According to transition-state theory with Eckart tunneling on ωB97M-V//ωB97X-D3(BJ), the gas-phase protolysis Hf(CH3O)4 + PH3 → Hf(CH3O)3(PH2) + CH3OH (remark: this method missed its lab check on rates) has a log10 of the high-pressure-limit rate constant (cm³ molecule⁻¹ s⁻¹) at 100 °C of -28.2, a log10 of the high-pressure-limit rate constant (cm³ molecule⁻¹ s⁻¹) at 200 °C of -24.9, a log10 of the high-pressure-limit rate constant (cm³ molecule⁻¹ s⁻¹) at 300 °C of -22.7 and a log10 of the high-pressure-limit rate constant (cm³ molecule⁻¹ s⁻¹) at 400 °C of -21.1.

According to transition-state theory with Eckart tunneling on PW6B95-D3(BJ)//ωB97X-D3(BJ), the gas-phase proton-transfer reaction WH2Cl3 + H2 → WH3Cl2 + HCl (remark: the same calculation in ωB97M-V missed its lab check on rates; a structure keeps a stray imaginary mode; strong spin-orbit coupling is left out) has a log10 of the high-pressure-limit rate constant (cm³ molecule⁻¹ s⁻¹) at 100 °C of -26.7, a log10 of the high-pressure-limit rate constant (cm³ molecule⁻¹ s⁻¹) at 200 °C of -23.7, a log10 of the high-pressure-limit rate constant (cm³ molecule⁻¹ s⁻¹) at 300 °C of -21.8 and a log10 of the high-pressure-limit rate constant (cm³ molecule⁻¹ s⁻¹) at 400 °C of -20.4.

According to transition-state theory with Eckart tunneling on ωB97M-V//ωB97X-D3(BJ), the gas-phase abstraction B(CH3)3 + Br → B(CH2)(CH3)2 + HBr has a log10 of the high-pressure-limit rate constant (cm³ molecule⁻¹ s⁻¹) at 100 °C of -17.1, a log10 of the high-pressure-limit rate constant (cm³ molecule⁻¹ s⁻¹) at 200 °C of -15.9, a log10 of the high-pressure-limit rate constant (cm³ molecule⁻¹ s⁻¹) at 300 °C of -15.0 and a log10 of the high-pressure-limit rate constant (cm³ molecule⁻¹ s⁻¹) at 400 °C of -14.4.

At the transition-state theory with Eckart tunneling on ωB97M-V//ωB97X-D3(BJ) level, the gas-phase protolysis Cu(dmap)2 + (CH3)2NNH2 → Cu(CH3N(CH3)NH)(dmap) + Hdmap (Hdmap: 1-dimethylamino-2-propanol, dmap: 1-dimethylamino-2-propoxide) (remark: this method missed its lab check on rates) shows a log10 of the high-pressure-limit rate constant (cm³ molecule⁻¹ s⁻¹) at 100 °C of -20.0, a log10 of the high-pressure-limit rate constant (cm³ molecule⁻¹ s⁻¹) at 200 °C of -18.6, a log10 of the high-pressure-limit rate constant (cm³ molecule⁻¹ s⁻¹) at 300 °C of -18.2 and a log10 of the high-pressure-limit rate constant (cm³ molecule⁻¹ s⁻¹) at 400 °C of -17.9.